Calculated properties

| Compound | Space group | Method | Calculated band gap [eV] |
|---|---|---|---|
| K2Hg3Ge2Se8 | Aea2 | TASK | 1.9 |
| Rb2Te5 | No. 12 | G0W0 with spin-orbit coupling | 1.0 |